Calculated properties

| Formula | Case | Functional | net spin magnetization summed over all C sites [electrons] | net spin magnetization summed over all Co sites [electrons] | net spin magnetization summed over all Si sites [electrons] |
|---|---|---|---|---|---|
| 3C-SiC | cobalt substituting for silicon, 3C polytype, charge 0, spin 1/2, about Cs symmetry | DD-PBE0 on HSE06 geometries | -0.10 | 1.02 | 0.08 |